{"formula": "In-Ga-Zn oxide (amorphous, 3:2:1 metal atomic ratio)", "case": "Ga atom (bonded to 6 O; 3.42 Å from the defect) at interstitial H (charge -1; as a hydroxyl; nearest metals In at 2.6 Å, In at 2.6 Å, Ga at 2.7 Å, In at 2.7 Å and Ga at 3.0 Å)", "xc": "HSE06 on r2SCAN geometries", "remark": "such values missed their lab check; a learned potential made the glass; it may ionize in a larger cell; metals trap two of the electrons, and in HSE06 such forms are almost never as stable as charge +1", "⁷¹Ga C_Q [MHz]": -15.9}
{"formula": "monoclinic HfO2", "sg": "P21/c", "case": "Al on Hf's site next to Ti on Hf's site, charge 0, spin 1/2, about C1 symmetry, nucleus: O with 1 Ti at 1.89 Å and 2 Hf at 2.12 to 2.21 Å, 2.65 Å from the atom with the most spin", "xc": "DFT-HSE06", "remark": "a lower, rearranged state exists", "¹⁷O isotropic hyperfine coupling constant [MHz]": -9.69, "¹⁷O dipolar hyperfine coupling T (A∥ = a_iso + 2T) [MHz]": -7.44, "N↑ − N↓ in the atom's Voronoi cell [electrons]": 0.042, "s contribution to the site's PAW-sphere spin magnetisation [electrons]": 0.001, "p-orbital spin population in the atom's PAW sphere [electrons]": 0.038}
{"formula": "Ge(100)-(2×1), with one H on each dimer atom", "case": "C atom (in C4H10AlO; bonded to H, O and 2 C) of the adsorbed product of the step Ge-H* + AlMe2(OiPr) → Ge-AlMe(OiPr)* + CH4, coverage 0.78 per nm²", "xc": "r2SCAN+rVV10", "remark": "the product may have lower forms", "bond distance R(C–H) [Å]": 1.10, "bond distance R(C–O) [Å]": 1.42, "bond distance R(C–C) [Å]": 1.52, "height above the topmost non-hydrogen atom of the adsorbate-free surface [Å]": 3.5}
{"formula": "unterminated 4H-SiC(11-20) surface", "case": "Zn atom (in C2H5Zn; bonded to C, and to 2 C and 2 Si of the surface) of reacted ZnEt2 (split into C2H5Zn (on C and Si) and C2H5 (on Si)), coverage 0.93 per nm²", "xc": "HSE06 ΔSCF on r2SCAN+rVV10 geometries", "remark": "not checked against measurements; other products may be lower", "chemical shift of the Zn 2p3/2 binding energy relative to Zn bonded to 2 C in gaseous ZnEt2 [eV]": -0.70}
{"formula": "perovskite-phase BaTiO3 with Pb occupying 6 of the Ba sites in 8 formula units", "case": "one quasi-random cell, stress-free, space group P4mm, pseudocubic axes a ≤ b ≤ c, single domain at 0 K and fixed strain", "xc": "DFT-PBEsol", "remark": "the same calculation in r2SCAN+rVV10 missed its lab check; the cell is polar, so this may be a frozen ferroelectric's response", "large-signal permittivity along b over ±1 MV/cm": 135, "induced polarization ΔP along b at E = 1 MV/cm [μC/cm2]": 11.90, "energy storage density at 1 MV/cm along b [J/cm³]": 5.75}
{"formula": "amorphous Ga2O3", "case": "Ga atom (bonded to 5 O; 3.13 Å from the defect) at an O vacancy (charge +2; the missing O was bonded to 3 Ga; nearest metals Ga at 1.9 Å, Ga at 1.9 Å, Ga at 2.0 Å, Ga at 3.1 Å and Ga at 3.2 Å)", "xc": "DFT-r2SCAN", "remark": "not checked against measurements; a learned potential made the glass; without the cell's charged background, about 0.2 eV higher per unit of positive charge; with the core hole its sign may differ", "Ga 1s XPS binding energy shift (initial-state approximation) referenced to the mean of all Ga sites in the defect-free film [eV]": -0.27, "Ga 1s BE shift (initial state only, same atom, defective minus pristine) [eV]": 0.11}
{"formula": "F_O defect in a-In-Ga-Zn-O with a cation ratio of In:Ga:Zn = 1:1:2", "case": "at an O site originally bonded to Ga at 1.82 Å, Zn at 1.96 Å, Zn at 1.97 Å", "xc": "HISS", "remark": "a learned potential made the glass; not checked against measurements; one site in one model; includes a lasting rearrangement of the glass", "(+1/-1) charge transition level below the CBM [eV]": -0.70}
{"formula": "Si(110):H (1 H per top Si)", "case": "etch step (*Si)(*SiH)SiF2 + F2(g) → (*SiH)SiF3 + *SiF (F2 breaking the Si-Si back bond; once the site has reacted with 1 HF), 1.25 nm² cell", "xc": "r2SCAN+rVV10", "remark": "not checked against measurements", "E(product) − E(separated reactants) [eV]": -8.57}
{"formula": "a-In-Zn-O (cation ratio In:Zn = 1:5)", "case": "In atom (bonded to 5 O at 2.09 to 2.27 Å), defect-free, quenched sample 3", "xc": "HSE06 on r2SCAN geometries", "remark": "such values missed their lab check, which had only other elements; a learned potential made the glass", "¹¹⁵In quadrupole coupling C_Q (eQV_zz/h) [MHz]": -177}
{"formula": "zinc-blende gallium(III) antimonide", "sg": "F-43m", "case": "point defect Y(Ga), neutral, Y relaxed off the site, like an interstitial beside a vacancy", "xc": "r2SCAN + T-matrix", "remark": "not checked against measurements", "lowest frequency of resonant phonon scattering, identified from phase shifts, sharp or broad [THz]": 1.2}
{"formula": "HCOO adsorbed on Ir(111) precovered with 1.2 (EtCp) per nm²", "case": "1.61 nm² cell", "xc": "optB88-vdW//rev-vdW-DF2", "remark": "the same calculation in rev-vdW-DF2 missed its lab check on clean surfaces; the clean surface's cell may differ in width", "weakening of adsorption relative to the clean surface (positive if weaker) [eV]": -0.09}
{"formula": "tetragonal ordered In0.5Al0.5P", "sg": "P-4m2", "case": "point defect Mo(In)", "xc": "DD-RSH-CAM", "remark": "less sure for a partly filled d or f shell", "(+1/0) charge transition level above the VBM [eV]": 1.11, "(+1/0) charge transition level below the CBM [eV]": 1.27, "(0/-1) charge transition level above the VBM [eV]": 1.90, "(0/-1) charge transition level below the CBM [eV]": 0.47}